| Compound | Space group | Functional | Remark | Highest zone-center phonon [cm-1] |
|---|---|---|---|---|
| Ru3Ag | #123 | PBEsol | without LO-TO splitting | 208 |